Simulation summary

DFT (PBEsol) gives CoAl3 [P6_3/mmc, hexagonal] (under uniaxial strain of +0.75% in the [0001] direction) a near-Fermi-level density of states (DOS, window half-width ≈ 0.2 eV) of 0.209 states/eV per atom, an E_strained − E_unstrained of 0.697 meV per atom and a σ_uniaxial (tensile > 0) of 2.107 GPa.
DFT (r2SCAN) predicts that In3BSb4 [R-3m, rhombohedral] (P = 6 GPa) (remark: doubtful: it relaxed to a cell whose proportions differ from the given one's by over 8%) has a near-Fermi-level density of states (DOS, window half-width ≈ 0.2 eV) of 0.455 states/eV per atom.
DFT (r2SCAN) predicts that MoS2 [R-3m] has a near-Fermi-level density of states (DOS, window half-width ≈ 0.2 eV) of 0.451 states/eV per atom and an average electron speed at the Fermi level of 3.560 10⁵ m/s.
DFT (r2SCAN) predicts that PdPtAgZn [I4/mmm] has a near-Fermi-level density of states (DOS, window half-width ≈ 0.2 eV) of 0.301 states/eV per atom, a polycrystalline shear modulus in the Voigt-Reuss-Hill approximation of 45.20 GPa, a Hill-averaged Young's modulus of 124.0 GPa, a C11 of 216.2 GPa, a C12 of 111.5 GPa and a C13 of 152.3 GPa.
r2SCAN+D3(BJ) predicts that ZrSnSe2Te2 [P-3m1, trigonal] ((0001) biaxial strain, ε = +3%) has a near-Fermi-level density of states (DOS, window half-width ≈ 0.2 eV) of 0.184 states/eV per atom, an E_strained − E_unstrained of 16.03 meV per atom and a ⟨σ_∥⟩ (tension positive) of 2.854 GPa.
HISS predicts that La5Pb4 [C2/m, monoclinic] has a near-Fermi-level density of states (DOS, window half-width ≈ 0.2 eV) of 0.520 states/eV per atom.
DFT (PBEsol) gives PtPd3Ge4 [Pm] (+2.25% shear strain between [100] and [010]) a near-Fermi-level density of states (DOS, window half-width ≈ 0.2 eV) of 0.258 states/eV per atom, an E_strained − E_unstrained of 2.007 meV per atom and a shear stress of 1.795 GPa.
As measured, unstrained Fe0.6Ni0.4 (alloy, Fm-3m) has an ordered moment of 2.44 μB (polycrystal, for Fe, 298 K, disordered, neutron scattering). DFT (r2SCAN) predicts that Fe3Ni2 [P4/mmm, tetragonal] (under uniaxial strain of +0.8% in the [100] direction) has a near-Fermi-level density of states (DOS, window half-width ≈ 0.2 eV) of 0.665 states/eV per atom, a spin polarization P close to the Fermi level of -60.93 %, a maximum site-projected spin moment of 2.959 μB, an E_strained − E_unstrained of 0.618 meV per atom and a σ_uniaxial (tensile > 0) of 1.884 GPa.
DFT (LDA) gives HfW3C2N2 [R-3m, rhombohedral] (at the lattice parameters of HfTi3C2N2) a near-Fermi-level density of states (DOS, window half-width ≈ 0.2 eV) of 0.535 states/eV per atom.
PBEsol+SOC gives Rh4Ni2In2BC [I4/mmm, tetragonal] a near-Fermi-level density of states (DOS, window half-width ≈ 0.2 eV) of 0.472 states/eV per atom.
DFT (PBEsol) gives Ti3Mo4 [I4/mmm, tetragonal] (ε_biax = +1.6% in the (001) plane, all other strains zero) a near-Fermi-level density of states (DOS, window half-width ≈ 0.2 eV) of 1.104 states/eV per atom, an E_strained − E_unstrained of 11.04 meV per atom and a ⟨σ_∥⟩ (tension positive) of 6.969 GPa.
TM predicts that Cu2HfP2 [P-3m1, trigonal] ((0001) biaxial strain, ε = -1%) has a near-Fermi-level density of states (DOS, window half-width ≈ 0.2 eV) of 0.130 states/eV per atom, an E_strained − E_unstrained of 3.109 meV per atom and a ⟨σ_∥⟩ (tension positive) of -3.125 GPa.
hybrid DFT (HSE06) gives AuAl [P2_13, cubic] a near-Fermi-level density of states (DOS, window half-width ≈ 0.2 eV) of 0.163 states/eV per atom.
r2SCAN+SOC predicts that AlPd6Te [P4/mmm, tetragonal] (at the lattice parameters of ScPd6Te) has a near-Fermi-level density of states (DOS, window half-width ≈ 0.2 eV) of 0.555 states/eV per atom.
DFT (PBEsol) predicts that MgAu2Ga [Fm-3m, cubic] has a near-Fermi-level density of states (DOS, window half-width ≈ 0.2 eV) of 0.287 states/eV per atom, an average electron speed at the Fermi level of 10.87 10⁵ m/s, a polycrystalline shear modulus in the Voigt-Reuss-Hill approximation of 11.64 GPa, a Hill-averaged Young's modulus of 33.64 GPa, a C11 of 103.8 GPa and a C12 of 102.1 GPa.
DFT (LDA) gives AuZn2Ag [P4/mmm, tetragonal] a near-Fermi-level density of states (DOS, window half-width ≈ 0.2 eV) of 0.239 states/eV per atom, an average electron speed at the Fermi level of 13.67 10⁵ m/s, a polycrystalline shear modulus in the Voigt-Reuss-Hill approximation of 38.43 GPa, a Hill-averaged Young's modulus of 106.6 GPa, a C11 of 169.8 GPa and a C12 of 152.1 GPa.
hybrid DFT (HSE06) predicts that ScSi2 [Cmcm, orthorhombic] has a near-Fermi-level density of states (DOS, window half-width ≈ 0.2 eV) of 0.296 states/eV per atom.
optPBE-vdW predicts that Y3CoZn2 [P4/mmm, tetragonal] (remark: doubtful: the average over energy may be far from the value at the Fermi level itself, and can even change the other way) has a near-Fermi-level density of states (DOS, window half-width ≈ 0.2 eV) of 0.771 states/eV per atom.
hybrid DFT (HSE06) predicts that Fe4CoMn3 [P4/mmm, tetragonal] has a near-Fermi-level density of states (DOS, window half-width ≈ 0.2 eV) of 0.445 states/eV per atom, a spin polarization P close to the Fermi level of -51.91 % and a maximum site-projected spin moment of 4.017 μB.
OFR2 gives TaMn2AlB4 [Pmmm, orthorhombic] a near-Fermi-level density of states (DOS, window half-width ≈ 0.2 eV) of 0.559 states/eV per atom, a spin polarization P close to the Fermi level of -33.22 % and a maximum site-projected spin moment of 1.903 μB.
v2-sregTM predicts that Zr4O2SbS [P-6m2] has a near-Fermi-level density of states (DOS, window half-width ≈ 0.2 eV) of 0.501 states/eV per atom.
MS0 gives Na4Si3Ge [Pmm2, orthorhombic] a near-Fermi-level density of states (DOS, window half-width ≈ 0.2 eV) of 0.237 states/eV per atom.
MS-PBEl predicts that Ta3Ru3Pd2 [Pmmm] (-2.25% biaxial strain in the (100) plane, other dimensions held) has a near-Fermi-level density of states (DOS, window half-width ≈ 0.2 eV) of 0.676 states/eV per atom.
DFT (r2SCAN) gives MnIr2Ga4 [R-3m, rhombohedral] a near-Fermi-level density of states (DOS, window half-width ≈ 0.2 eV) of 0.259 states/eV per atom, a spin polarization P close to the Fermi level of -25.69 %, a polycrystalline shear modulus in the Voigt-Reuss-Hill approximation of 57.04 GPa, a Hill-averaged Young's modulus of 153.4 GPa, a C11 of 263.4 GPa and a C12 of 154.4 GPa.
TM predicts that gamma''-NbNi3 ((001) biaxial strain, ε = -0.75%) has a near-Fermi-level density of states (DOS, window half-width ≈ 0.2 eV) of 0.416 states/eV per atom and an average electron speed at the Fermi level of 4.017 10⁵ m/s.
DFT (r2SCAN) predicts that WMo3 [P2/m, monoclinic] has a near-Fermi-level density of states (DOS, window half-width ≈ 0.2 eV) of 0.528 states/eV per atom and an average electron speed at the Fermi level of 7.562 10⁵ m/s.
DFT (PBEsol) gives B20 CrGe [P2_13, cubic] (under uniaxial strain of -0.75% in the [111] direction) a near-Fermi-level density of states (DOS, window half-width ≈ 0.2 eV) of 0.978 states/eV per atom, a spin polarization P close to the Fermi level of 27.40 %, a maximum site-projected spin moment of 0.736 μB, an E_strained − E_unstrained of 0.593 meV per atom and a σ_uniaxial (tensile > 0) of -1.944 GPa.
DFT (LDA) predicts that Zr2TaTe6 [C2/m, monoclinic] has a near-Fermi-level density of states (DOS, window half-width ≈ 0.2 eV) of 0.481 states/eV per atom.
DFT (PBEsol) predicts that Ba2CuO2F2 [I4/mmm, tetragonal] (P = 8 GPa) has a near-Fermi-level density of states (DOS, window half-width ≈ 0.2 eV) of 0.101 states/eV per atom.
AM05 gives Ti2V2CN3 [Cmmm, orthorhombic] a near-Fermi-level density of states (DOS, window half-width ≈ 0.2 eV) of 0.523 states/eV per atom.
DFT (LDA) predicts that In4Se3S2 [C2/m, monoclinic] has a near-Fermi-level density of states (DOS, window half-width ≈ 0.2 eV) of 0.256 states/eV per atom.
DFT (r2SCAN) gives In4CaBi2 [C2/m, monoclinic] a near-Fermi-level density of states (DOS, window half-width ≈ 0.2 eV) of 0.487 states/eV per atom.